Computed values

| Crystal | Case | Theory | Remark | Free-surface segregation energy from a substitutional site in bulk Ir (negative if bound) (solute at its most stable site on either fracture surface) [eV] |
|---|---|---|---|---|
| Ir (fcc) sigma-7 (321)[-111] symmetric tilt grain boundary with Cl solute | one solute atom per 0.83 nm² | DFT (r2SCAN) | not checked against measurements | -6.97 |